Formula, Space group, Method, Result
Y₄Pt, I4/m, r2SCAN meta-GGA, C11 71.3 GPa; C12 40.1 GPa; C13 36.7 GPa; C33 124 GPa; C44 30.8 GPa; C66 30.3 GPa
YSb₂, Pnma, r2SCAN+rVV10, mean Y Bader volume 16.5 Å^3; mean Sb Bader volume 32.7 Å^3
YZrIn6, P4/mmm, r2SCAN meta-GGA, mean Y Bader volume 17.0 Å^3; mean Zr Bader volume 18.2 Å^3; mean In Bader volume 25.4 Å^3
VPt₆Ag, P4/mmm, r2SCAN meta-GGA, plasma frequency 4.40 eV; rms band velocity at the Fermi level 3.24 ×10⁵ m/s; ρ0λ product 9.15 ×10⁻¹⁶ Ω m²; smallest intraband plasma frequency 3.38 eV; maximum plasma energy ħω_p 4.83 eV; electrical resistivity times electron mean free path (ρ·λ) for transport along the best axis 7.70 ×10⁻¹⁶ Ω m²
Ag₃Sc₃TiSe₈, R-3m, r2SCAN meta-GGA, CBM effective mass 1.60 m₀
CuZn₂(PO₄)₂, P-1, r2SCAN meta-GGA, B/G ratio 2.13; longitudinal wave velocity 5.97 km s⁻¹; S-wave velocity VS 3.21 km s⁻¹; Debye velocity 3.58 km s⁻¹; characteristic Debye temperature Θ 479 K; minimum lattice thermal conductivity 1.4 W/(m K)
K₂LiAlBi₂, Ibam, r2SCAN+rVV10, hole effective mass along the a axis 0.47 m₀; hole effective mass along the c axis 0.49 m₀; hole eff. mass (b direction) 36 m₀
RbInAs₂O₇, P-1, r2SCAN meta-GGA, enthalpy of formation -1.67 eV per atom